Within harmonic transition-state theory on r2SCAN+rVV10//rev-vdW-DF2, AlH<sub>2</sub>Cl* → AlHCl* + H* on the Al-terminated D0₂₃ ZrAl<sub>3</sub>(110) surface (remark: the same calculation in rev-vdW-DF2 missed its lab check on barriers) is found to have a log10 of the forward rate constant in s⁻¹ (200 °C) of 9.4, a log10 of the forward rate constant in s⁻¹ (300 °C) of 10.1, a log10 of the forward rate constant in s⁻¹ (400 °C) of 10.7, a log10 of the backward rate constant in s⁻¹ (300 °C, per site at unit coverages) of 11.6 and a log10 of the reaction probability per collision from the gas (300 °C) of 0.0.

Within LC-ωPBE-D3(BJ)/SMD//B3LYP-D4, Si-Si oxidation in the Si(SiH<sub>3</sub>)(OH)<sub>2</sub>-SiH<sub>3</sub> silicon cluster model by H<sub>2</sub>O<sub>2</sub>(aq) (with 4 extra water molecules treated explicitly, 1 mol L⁻¹ etchant, oxidation via a multistep mechanism) (remark: this method missed its lab check) is found to have a Gibbs energy barrier at 25 °C (largest rise from the reactants or any minimum reached first) of 108.8 kJ/mol and a log10 of the Eyring rate per bond in s⁻¹ (25 °C, 1 mol/L of etchant) of -6.3.

S on O's site in MgO [Fm-3m] (charge +1, spin 1/2, about D2h symmetry, nucleus: O with 6 Mg at 2.08 to 2.11 Å, 5.93 Å from the atom with the most spin, mean of 2 alike) was studied in PBEsol on HSE06 geometries, where its isotropic ¹⁷O hyperfine coupling a equals -0.62 MHz, its axial ¹⁷O hyperfine coupling b (A∥ = a + 2b) equals -2.56 MHz, its quadrupole coupling eQVzz/h of ¹⁷O equals -0.39 MHz and its net spin on the atom (in its Voronoi cell) equals 0.016 electrons.

RuCp2 adsorbed on bare NiSi(010), in the setting Pnma, whose b is the shortest axis (molecular adsorption, coverage 0.89 nm⁻²) was studied in r2SCAN+rVV10 (remark: partly dissociated, with a bond stretched by over 18%; the thin slab distorts; the surface is metastable, as it has a lower form), where its shortest bond from adsorbate Ru to surface Ni equals 2.95 Å, its shortest bond from adsorbate Ru to surface Si equals 2.34 Å, its shortest bond from adsorbate C to surface Ni equals 2.31 Å, its shortest bond from adsorbate C to surface Si equals 1.99 Å, its largest change in Ru-C bond length on adsorption equals 2.247 Å and its largest change in C-C bond length on adsorption equals 0.075 Å.